First-principles data

- non-crystalline Ga-Zn oxide of metal composition Ga:Zn = 1:1, Zn atom (bonded to 4 O; 3.02 Å from the defect) at interstitial H (charge +1; as a hydroxyl; nearest metals Ga at 2.4 Å, Ga at 2.6 Å, Zn at 2.6 Å, Zn at 2.6 Å and Zn at 2.6 Å): HSE06 on r2SCAN geometries (remark: such values missed their lab check; a learned potential made the glass; includes a lasting rearrangement of the glass) ⁶⁷Zn quadrupole coupling C_Q (eQV_zz/h) -7.4 MHz